Computed values

1. CuZn2AlTe4 [I-42m], Mg on Cu's site, in the growth that favours it most: r2SCAN+rVV10 with HSE06 band edges energy of defect formation with the Fermi level at the gap centre 0.87 eV
2. CsHg₂F₇ (cesium mercury fluoride) [No. 65]: r2SCAN+rVV10 magnetization M 0.00 μ_B/atom
3. Ag₃BiTe₄ (silver bismuth telluride) [No. 12], (0 0 1) surface plane, terminated by half a layer of AgBi, with Te beneath: r2SCAN+rVV10 vertical relaxation of surface silver (negative towards the centre of the slab) -1.89 Å, vertical relaxation of surface bismuth (negative towards the centre of the slab) 0.04 Å
4. Hf₃Cu₄Si₂ (hafnium copper silicide) [No. 189], isolated Ga impurity: r²SCAN (remark: it replaces Si; with a chemical potential of -1.57 eV for the replaced atom) solution energy relative to the elemental solute -0.94 eV
5. La10Se19 [P42/n], As on Se's site, site 8g at 0.07 0.61 0.75, in the growth that favours it most: r2SCAN+rVV10 with HSE06 band edges (remark: further charges may be stable) formation energy at the VBM for charge state +1 0.07 eV, formation energy at the VBM for charge state -1 0.67 eV
6. GaP (gallium phosphide), interstitial Cr (Crᵢ) diffusion, zinc-blende, +1 charge state, unpaired electrons: 5: r²SCAN migration energy for three-dimensional diffusion 0.74 eV
7. La2Pd2O5 [P42/m], interstitial O: r2SCAN with HSE06 band edges (remark: further charges may be stable) (0/−) acceptor level above the valence band 1.83 eV, (0/−) acceptor level below the conduction band 1.05 eV, (−/2−) double acceptor level above the valence band 2.60 eV, (−/2−) double acceptor level below the conduction band 0.27 eV
8. zinc-blende GaAs [No. 216], complex formed by antisite Ga on the As sublattice and a C dopant on an As site: HSE (remark: shallow levels aren't counted) max. stable charge state 1 e, lowest stable q -3 e